We ran PBEsol ΔSCF on r²SCAN+rVV10 geometries on a surface Ru atom (bonded to H, O and 9 Ru, and to Si of the adsorbate; 1.0 Å below the adsorbate-free surface's top heavy atom; one of 2 alike) beside reacted SiH4 (split into SiH2 (on Ru) and 2 × H (on Ru)) on O(2×2)/Ru(0001) surface with hcp-site O at 1/4 ML coverage (θ = 0.99 nm⁻²) (remark: its lab check passed, but had no case like this; other products may be lower) and found that its core-level Ru 3d5/2 binding energy (from the Fermi level, calibrated to one measured line) is 279.97 eV and its core-level Ru 3d5/2 binding-energy shift (relative to the substrate's own line) is -0.02 eV.